With DFT (r2SCAN), we obtain for BeGeN2 (Pmc21) a heat of formation of -0.77 eV atom⁻¹.

With DFT (r2SCAN), we obtain for Na3Os5Pb2 (P-3m1) a heat of formation of 0.85 eV atom⁻¹.

With DFT (r2SCAN), we obtain for LiMn$_{4}$C$_{3}$ (P4/mmm, #123) a heat of formation of 0.21 eV atom⁻¹.

Calculations on Bi$_{2}$Mo$_{2}$O$_{7}$ (Cc, #9) with r2SCAN+U yield a heat of formation of -1.75 eV atom⁻¹.

Calculations on Fe$_{5}$Ga$_{2}$Si (I4/mmm, #139) with DFT (r2SCAN) yield a heat of formation of -0.12 eV atom⁻¹.

With r2SCAN+rVV10, we obtain for ZnScInSe$_{4}$ (Imma, #74) a heat of formation of -1.16 eV atom⁻¹.

Calculations on Ti$_{4}$In$_{3}$B$_{2}$ (Pm, #6) with DFT (r2SCAN) yield a heat of formation of -0.50 eV atom⁻¹.

Calculations on Ba$_{2}$SiSb$_{6}$ (C2/c, #15) with DFT (r2SCAN) yield a heat of formation of -0.56 eV atom⁻¹.

Calculations on Y$_{2}$Te$_{2}$S (C2/m, #12) with r2SCAN+rVV10 yield a heat of formation of -1.92 eV atom⁻¹.

Calculations on Rh$_{2}$RuTe$_{6}$ (C2/m, #12) with r2SCAN+rVV10 yield a heat of formation of -0.45 eV atom⁻¹.

Calculations on LiYTeS (P3m1, #156) with r2SCAN+rVV10 yield a heat of formation of -1.74 eV atom⁻¹.

Calculations on Co$_{2}$Ga$_{2}$Al (P$\bar{3}$m1, #164) with DFT (r2SCAN) yield a heat of formation of -0.23 eV atom⁻¹.